r²SCAN gives the (110) surface of BeInAlSiN4 [Pc] (remark: may be polar) a surface energy σ of 1.94 J m-2.
HSE06+D3 gives Sn2ScSbS6 [P21] an enthalpy of formation of -0.89 eV atom⁻¹.
r²SCAN+rVV10 predicts that RbCdInBi2 [P21/m] has a magnetization M of 0.00 μ_B/atom.
r²SCAN+U+rVV10 gives VN2O7 [P21/c] a computed energy band gap of 1.41 eV.